Q: What does DFT-r2SCAN give for antimony dissolved at low concentration in Sc3Fe2Si3 (No. 63) (remark: it replaces Si; with a chemical potential of -1.07 eV for the replaced atom)?
A: The heat of solution from its element is -1.14 eV.